Calculated properties

[r2SCAN on HSE06 geometries] indium gallium zinc oxide (P2/m, no. 10), vacant In site paired with an Al-on-Zn substitution (Va_In–Al_Zn), Ga and Zn ordered in rows, charge -1, spin 1/2, on the In site with 6 O at a mean 2.19 Å, about Cs symmetry, nucleus: In with 6 O at 2.11 to 2.29 Å, 3.97 Å from the atom with the most spin, mean of 2 alike (remark: the isotropic part lacks core polarization): isotropic ¹¹⁵In hyperfine coupling a = -8.28 MHz, axial ¹¹⁵In hyperfine coupling b (A∥ = a + 2b) = 0.23 MHz
[transition-state theory on optB88-vdW//r2SCAN+rVV10] amorphous SiO₂ surface with an OH density of 4.1 nm⁻², reaction O-H* + Si(NCO)4 → O-Si(NCO)3* + HNCO, 1.45 nm² cell, gas at 10 Pa (remark: r2SCAN+rVV10 missed its lab check on sticking probabilities; one patch of a glass that a learned potential made; the slab has a lower form): log10 of the reverse rate constant in s⁻¹ (250 °C) = 0.0, log10 of the reaction probability per collision (250 °C) = -9.1